Simulation summary

compound	space group	system	functional	remark	result
Cu₃NiMg₂	No. 166	neutral antisite Ni on the Cu sublattice, simulation box of 24 atoms	rMS-RPBEl	-	electronic DOS in a window of about ±0.4 eV centered on the Fermi energy 0.468 states/eV per atom
phosphorus(V) sulfide	No. 15	Ge-on-P substitution, 1 of 8 replaced	HSE06+D3(BJ)	-	calculated occupied-unoccupied gap 1.128 eV; total spin moment per cell 1 μ_B; highest spin moment of any atom 0.369 μ_B
Cd₃ZnCs₄As₄	No. 121	-	PET-OMAD-S (machine-learned potential)	-	Voigt–Reuss–Hill shear modulus 13.97 GPa; VRH Young's modulus 34.18 GPa; Γ-point frequency of the computational cell's topmost phonon branch 171.1 cm^-1; CsCdAs–CsZnAs mixing energy (P4/nmm endmembers as reference) 7.594 meV/atom; Poisson's ratio (Hill) 0.223; isotropic aggregate VP 2.613 km s⁻¹
(101) Al₄AuPd surface	No. 123	film 13.7 angstroms in thickness	r²SCAN	-	calculated band gap Eg 0.00 eV
Al₈Rh₂Fe	No. 71	-	PBEsol	not the ground state	electronic DOS in a window of about ±0.4 eV centered on the Fermi energy 0.286 states/eV per atom; spin polarization near EF 7.11 %; Voigt–Reuss–Hill shear modulus 74.67 GPa; VRH Young's modulus 189.9 GPa; highest spin moment of any atom 0.997 μ_B; Poisson's ratio (Hill) 0.272
B2 GaCo	-	Fe-on-Co substitution, 1 of 16 replaced	PBEsol	-	electronic DOS in a window of about ±0.4 eV centered on the Fermi energy 0.570 states/eV per atom
AcOH	No. 166	neutral vacancy on the Ac sublattice, simulation box of 24 atoms	HISS	-	calculated maximum gap around the Fermi energy 3.657 eV; calculated occupied-unoccupied gap 0.480 eV; total spin moment per cell 3 μ_B; highest spin moment of any atom 0.617 μ_B
In₂ScS₄	No. 74	neutral vacancy on the S sublattice (next to 2 In and 2 Sc), 28-site supercell, all Δμ = 0 relative to the elemental phases	PET-MAD-S 1.6 (machine-learned potential)	-	E_form 1.98 eV
InAl6N7	Imm2	-	BLYP	doubtful: it includes the strain energy of another functional's geometry	ΔHf -1.25 eV per atom
InBiSe2	Cm	-	PBEsol	-	volume 28.2 A^3/atom
Ir₅Ru	No. 65	-	r²SCAN	-	volume 14.1 A^3/atom
MgZn7S4Se4	P3m1	-	HSE06	-	calculated maximum gap around the Fermi energy 2.630 eV; calculated occupied-unoccupied gap 2.630 eV